Simulation summary

compound	system	theory	remark	quadrupole coupling C_Q of ¹⁷O [MHz]
amorphous InGaZnO4 cooled from the melt at 3 K/ps	O atom (bonded to 2 In and 1 Ga; 2.43 Å from the defect) at an O vacancy (charge +2; the missing O was bonded to 2 In and 1 Zn; nearest metals In at 2.2 Å, Zn at 2.5 Å, Ga at 2.9 Å, In at 3.4 Å and Zn at 3.5 Å)	LAK on r²SCAN geometries	such values missed their lab check; a learned potential made the glass	4.07